compound  symmetry  system  method  remark  result
BaCu₆As₂  P4/mmm  Ge substitutional on As, 1 out of 8  vdW-DF2  doubtful: it includes the strain energy of another functional's geometry  energy of substitution 0.57 eV
Ca₅S₄Se(0 1 0) surface  C2/m  t_film = 8.0 Å  PBEsol+D3  -  VBM depth below vacuum 4.19 eV
Ti₆PtTe₂  P6̄2m  neutral Pt-on-Te antisite, 27-atom supercell  r²SCAN+SOC  -  DOS within ~0.4 eV of EF 0.878 states/eV per atom
CaYCu₂Ge₂(112̄0) surface  P3̄m1  t_film = 8.4 Å  hybrid DFT (HSE06)  -  calculated band-gap energy 0.00 eV